r²SCAN+rVV10 run on FeSi-type RuGe (1 1 1) surface (remark: may be polar) finished: surface energy = 2.29 J/m2
r²SCAN+U run on Ni4Bi3LaO12 (0 1 0) surface in P1, triclinic (remark: may be polar) finished: surface energy = 0.87 J/m2